First-principles data

- La$_2$CrMoO$_8$ (C2): MACE-MPA-0 (machine-learned potential) (remark: doubtful: the cell and its end members may not have kept one structure) mixing energy relative to LaMoO$_4$ and LaCrO$_4$ in the C2/c structure -25.97 meV atom⁻¹